{"formula": "CuAl3Se5", "sg": "#1", "xc": "r2SCAN + spin-orbit coupling", "energy separation between the VBM and the split-off band [eV]": 0.11, "spin splitting ΔEVB [meV]": 11, "α (VB spin splitting) [eV Å]": 0.16, "spin-orbit-induced spin splitting in the conduction band [meV]": 0.00}
{"formula": "Sc2RhAl", "sg": "#216", "xc": "r2SCAN + spin-orbit coupling", "energy separation between the VBM and the split-off band [eV]": 0.060, "spin splitting ΔEVB [meV]": 0.00, "spin-orbit-induced spin splitting in the conduction band [meV]": 9}
{"formula": "SrYCuSe3", "sg": "#63", "xc": "r2SCAN + spin-orbit coupling", "energy separation between the VBM and the split-off band [eV]": 0.19, "spin splitting ΔEVB [meV]": 0.00, "α (VB spin splitting) [eV Å]": 0.00, "spin-orbit-induced spin splitting in the conduction band [meV]": 0.00, "linear spin-splitting coefficient of the conduction band [eV Å]": 0.00}
{"formula": "TiTcRhGe", "sg": "F-43m", "xc": "r2SCAN + spin-orbit coupling", "energy separation between the VBM and the split-off band [eV]": 0.055, "spin splitting ΔEVB [meV]": 7, "spin-orbit-induced spin splitting in the conduction band [meV]": 0.00}
{"formula": "Ca2SeBr2", "sg": "#164", "xc": "r2SCAN + spin-orbit coupling", "energy separation between the VBM and the split-off band [eV]": 0.38, "spin splitting ΔEVB [meV]": 0.00, "α (VB spin splitting) [eV Å]": 0.00, "spin-orbit-induced spin splitting in the conduction band [meV]": 0.00, "linear spin-splitting coefficient of the conduction band [eV Å]": 0.00}
{"formula": "Ga2SbP", "sg": "#115", "xc": "r2SCAN + spin-orbit coupling", "energy separation between the VBM and the split-off band [eV]": 0.45, "spin splitting ΔEVB [meV]": 0.00, "spin-orbit-induced spin splitting in the conduction band [meV]": 0.00}
{"formula": "Ca6HfO8", "sg": "#225", "xc": "r2SCAN + spin-orbit coupling", "energy separation between the VBM and the split-off band [eV]": 0.082, "spin splitting ΔEVB [meV]": 0.00, "α (VB spin splitting) [eV Å]": 0.00, "split-off gap in the conduction band [eV]": 0.039, "spin-orbit-induced spin splitting in the conduction band [meV]": 0.00}
{"formula": "BaMgCdAs2", "sg": "#156", "xc": "r2SCAN + spin-orbit coupling", "energy separation between the VBM and the split-off band [eV]": 0.28, "spin splitting ΔEVB [meV]": 0.00, "spin-orbit-induced spin splitting in the conduction band [meV]": 0.00, "linear spin-splitting coefficient of the conduction band [eV Å]": 0.12}
{"formula": "Sr2MgAsP", "sg": "#36", "xc": "r2SCAN + spin-orbit coupling", "energy separation between the VBM and the split-off band [eV]": 0.14, "spin splitting ΔEVB [meV]": 17, "α (VB spin splitting) [eV Å]": 0.41, "spin-orbit-induced spin splitting in the conduction band [meV]": 0.00}
{"formula": "Sr3S2I2", "sg": "#12", "xc": "r2SCAN + spin-orbit coupling", "energy separation between the VBM and the split-off band [eV]": 0.28, "spin splitting ΔEVB [meV]": 0.00, "α (VB spin splitting) [eV Å]": 0.00, "spin-orbit-induced spin splitting in the conduction band [meV]": 0.00, "linear spin-splitting coefficient of the conduction band [eV Å]": 0.00}
{"formula": "Cs5NbO4F2", "sg": "Amm2", "xc": "r2SCAN + spin-orbit coupling", "energy separation between the VBM and the split-off band [eV]": 0.053, "spin splitting ΔEVB [meV]": 1, "spin-orbit-induced spin splitting in the conduction band [meV]": 0.00}
{"formula": "BaCa5Te6", "sg": "C2/m", "xc": "r2SCAN + spin-orbit coupling", "energy separation between the VBM and the split-off band [eV]": 0.86, "spin splitting ΔEVB [meV]": 0.00, "α (VB spin splitting) [eV Å]": 0.00, "spin-orbit-induced spin splitting in the conduction band [meV]": 0.00, "linear spin-splitting coefficient of the conduction band [eV Å]": 0.00}
{"formula": "AgInGeTe4", "sg": "I-4", "xc": "r2SCAN + spin-orbit coupling", "energy separation between the VBM and the split-off band [eV]": 0.72, "spin splitting ΔEVB [meV]": 0.00, "α (VB spin splitting) [eV Å]": 0.30, "spin-orbit-induced spin splitting in the conduction band [meV]": 0.00}
{"formula": "Be2SnGeP4", "sg": "I-4", "xc": "r2SCAN + spin-orbit coupling", "energy separation between the VBM and the split-off band [eV]": 0.095, "spin splitting ΔEVB [meV]": 0.00, "spin-orbit-induced spin splitting in the conduction band [meV]": 0.00}
{"formula": "Ba7BrClF12", "sg": "#174", "xc": "r2SCAN + spin-orbit coupling", "energy separation between the VBM and the split-off band [eV]": 0.41, "spin splitting ΔEVB [meV]": 0.00, "spin-orbit-induced spin splitting in the conduction band [meV]": 0.00}
{"formula": "Zn8TeSe7", "sg": "F-43m", "xc": "r2SCAN + spin-orbit coupling", "energy separation between the VBM and the split-off band [eV]": 0.50, "spin splitting ΔEVB [meV]": 0.00, "spin-orbit-induced spin splitting in the conduction band [meV]": 0.00}
{"formula": "Na2HfS3", "sg": "#12", "xc": "r2SCAN + spin-orbit coupling", "energy separation between the VBM and the split-off band [eV]": 0.16, "spin splitting ΔEVB [meV]": 0.00, "α (VB spin splitting) [eV Å]": 0.00, "spin-orbit-induced spin splitting in the conduction band [meV]": 0.00, "linear spin-splitting coefficient of the conduction band [eV Å]": 0.00}
{"formula": "HgSc2S4", "sg": "#227", "xc": "r2SCAN + spin-orbit coupling", "energy separation between the VBM and the split-off band [eV]": 0.060, "spin splitting ΔEVB [meV]": 0.00, "α (VB spin splitting) [eV Å]": 0.00, "spin-orbit-induced spin splitting in the conduction band [meV]": 0.00, "linear spin-splitting coefficient of the conduction band [eV Å]": 0.00}
{"formula": "Sr8As5Br", "sg": "#82", "xc": "r2SCAN + spin-orbit coupling", "energy separation between the VBM and the split-off band [eV]": 0.22, "spin splitting ΔEVB [meV]": 0.00, "spin-orbit-induced spin splitting in the conduction band [meV]": 0.00}
{"formula": "AgCuCdSiSe4", "sg": "#82", "xc": "r2SCAN + spin-orbit coupling", "energy separation between the VBM and the split-off band [eV]": 0.11, "spin splitting ΔEVB [meV]": 0.00, "spin-orbit-induced spin splitting in the conduction band [meV]": 0.00, "linear spin-splitting coefficient of the conduction band [eV Å]": 0.12}
{"formula": "4H-Ge", "xc": "r2SCAN + spin-orbit coupling", "energy separation between the VBM and the split-off band [eV]": 0.29, "spin splitting ΔEVB [meV]": 0.00, "α (VB spin splitting) [eV Å]": 0.00, "spin-orbit-induced spin splitting in the conduction band [meV]": 0.00, "linear spin-splitting coefficient of the conduction band [eV Å]": 0.00}
{"formula": "K2LaIO6", "sg": "#225", "xc": "r2SCAN + spin-orbit coupling", "energy separation between the VBM and the split-off band [eV]": 0.018, "spin splitting ΔEVB [meV]": 0.00, "α (VB spin splitting) [eV Å]": 0.00, "spin-orbit-induced spin splitting in the conduction band [meV]": 0.00, "linear spin-splitting coefficient of the conduction band [eV Å]": 0.00}
{"formula": "Sc3InS6", "sg": "#146", "xc": "r2SCAN + spin-orbit coupling", "energy separation between the VBM and the split-off band [eV]": 0.094, "spin splitting ΔEVB [meV]": 0.00, "α (VB spin splitting) [eV Å]": 0.07, "spin-orbit-induced spin splitting in the conduction band [meV]": 0.00}
{"formula": "C18H24FeN14O6", "sg": "#148", "xc": "r2SCAN + spin-orbit coupling", "energy separation between the VBM and the split-off band [eV]": 0.079, "spin splitting ΔEVB [meV]": 0.00, "α (VB spin splitting) [eV Å]": 0.00, "spin-orbit-induced spin splitting in the conduction band [meV]": 0.00, "linear spin-splitting coefficient of the conduction band [eV Å]": 0.00}